Simulation summary

With r2SCAN+rVV10, we obtain for cubic TiTaFeCo in F-43m, no. 216 a calculated band-gap energy of 0.00 eV.
Measurements on NiSi (Pnma) find a band gap of 0 eV (metallic, no gap). Calculations on NiSi in C2 with PBEsol yield a calculated band-gap energy of 0.00 eV.